DFT results

r2SCAN gives Mo5 Ni1 Ti6 (Cmmm) a real part of the dielectric function at 633 nm of -6.1 and an imaginary part of the dielectric constant at a wavelength of 633 nm of 18.
r2SCAN gives Pd6 Pt2 Sb1 (Immm) a real part of the dielectric function at 633 nm of -9.3 and an imaginary part of the dielectric constant at a wavelength of 633 nm of 22.